First-principles data

CH2CHCH2O adsorbed on Rh(111) precovered with 5.7 CO per nm², 1.57 nm² cell by rev-vdW-DF2 → nearest surface Rh distance from adsorbate C 2.20 Å, nearest surface Rh distance from adsorbate O 2.08 Å, max. C-H bond length (adsorbate) 1.10 Å, longest C–C bond in the adsorbed species 1.51 Å, carbon–oxygen bond length in the adsorbate 1.45 Å